First-principles data

- Ti2TaCo3 (P4/mmm, #123), Nb_Ti, substituted fraction x = 1/8: MS-PBEl density of states within about 0.4 eV of the Fermi level 1.083 states/eV per atom
- FrRb2Br3 (P-3m1, #164), neutral v_Br (next to 3 Fr and 3 Rb), relative to the pure elements, supercell of 24 atoms: DFT-LDA defect formation energy 4.24 eV
- K2Li2SnTe4 (Fmm2, #42): GGA-PBEsol calculated smallest direct gap 1.126 eV
- NaLi3O4 (C2/m, #12): GGA-PBEsol energy of mixing from LiO and NaO in the P63/mmc structure 43.56 meV/atom
- Ti7Sn4 (R-3m, #166): r2SCAN+D3(BJ)-ATM density of states within about 0.4 eV of the Fermi level 0.946 states/eV per atom
- Nb14VSn (P4/mmm, #123), Zr_Nb (site 3 of 5), substituted fraction x = 1/28: HSE (remark: doubtful: it includes the strain energy of another functional's geometry) substitution energy 0.36 eV
- CuC4N2H4Cl2, neutral C_N in a sheet, periodic cell with 26 atoms: r²SCAN ionization energy 5.98 eV
- Cu11Al (P-62m, #189), (10-10)-oriented surface, slab thickness = 7.6 Å: HSEsol (remark: doubtful: it includes the strain energy of another functional's geometry) surface energy 1.79 J/m2
- Pb2SeTe (P4/nmm, #129), (001)-oriented surface, slab thickness = 12.6 Å: DFT-LDA (remark: doubtful: it includes the strain energy of another functional's geometry) surface energy 0.31 J/m2
- low-temperature orthorhombic NaCN (Pmmn, #59), (001)-oriented surface, slab thickness = 9.7 Å: GGA-PBEsol calculated smallest direct gap 4.232 eV
- Pt2Ag3 (P42/m, #84): EAM (force field) (remark: without LO-TO splitting) top optical phonon 192 cm-1
- HfSn2GeO8 (Cmmm, #65), (100)-oriented surface, slab thickness = 9.9 Å: HSE calculated smallest direct gap 2.777 eV
- CaScAu4, (110) film, about 10 Å thick: HSE density of states within about 0.2 eV of the Fermi level 0.428 states/eV per atom
- Ti10B5CSi4 (Pm, #6): r2SCAN+D3(BJ)-ATM (remark: doubtful: it includes the strain energy of another functional's geometry) energy of mixing from Ti5C3Si2 and Ti5B3Si2 in the R-3m structure -3.726 meV/atom
- HfTiSSe3 (Pm, #6), sheet, 3-layer stack: rVV10 density of states within about 0.2 eV of the Fermi level 0.153 states/eV per atom
- MgGd3AlS7 (P63), neutral S interstitial, 24-atom cell: HSE calculated widest gap near the Fermi level 2.545 eV, calculated gap between filled and empty levels 2.545 eV, net spin moment of the cell 42 μB, largest spin moment on one atom 7.017 μB